{"formula": "bulk Y2O3", "sg": "Ia-3", "case": "etch reaction 1/2 Y2O3(s) + 3 HCOOH(g) → Y(HCOO)3(g) + 1.5 H2O(g)", "xc": "ωB97M-V//r2SCAN+rVV10", "remark": "only r2SCAN+rVV10 has a lab check's verdict", "overall reaction energy, normalized per atom removed [eV]": 0.55}
{"formula": "gas-phase reaction ZrEt4 → ZrHEt3 + C2H4", "xc": "transition-state theory on r2SCAN-D4//ωB97M-V", "remark": "not checked against measurements; the saddle lies below the separated products", "log10 of the high-pressure-limit unimolecular rate constant k∞ in s⁻¹ at 200 °C": -0.5, "log10 of the high-pressure-limit unimolecular rate constant k∞ in s⁻¹ at 300 °C": 1.5, "log10 of the high-pressure-limit unimolecular rate constant k∞ in s⁻¹ at 400 °C": 3.0}